DFT results

| Compound | System | Functional | Remark | Result |
|---|---|---|---|---|
| baddeleyite (ZrO2) | zirconium-site yttrium, charge 0, spin 1/2, about C1 symmetry, nucleus: O with 2 Zr at 2.17 to 2.19 Å and 1 Y at 2.37 Å, with the most spin | DFT-HSE06 | a lower, rearranged state exists | smallest-magnitude principal value of the ¹⁷O hyperfine tensor 77.9 MHz; oxygen-17 hyperfine interaction tensor eigenvalue with the middle absolute value 78.6 MHz; largest-magnitude principal value of the ¹⁷O hyperfine tensor -285 MHz; A_iso^core(¹⁷O) 103 MHz |
| 4H-SiC | silicon-site aluminum neighboring silicon-site beryllium, 4H polytype, charge -1, spin 1, on the hexagonal site of Si and the hexagonal site of Si, about C1 symmetry, nucleus: Be with 3 C at 1.78 to 1.90 Å, part of the defect, 2.19 Å from the atom with the most spin | DFT-HSE06 | the ground state is unsure | A_iso(⁹Be) 3.96 MHz; axial component b of the beryllium-9 hyperfine tensor (A∥ = A_iso + 2b) 0.76 MHz; spin density integrated over the atom's Voronoi cell 0.115 electrons; local s-channel spin population (PAW-sphere projection) -0.005 electrons; PAW-sphere p spin population of the atom 0.062 electrons |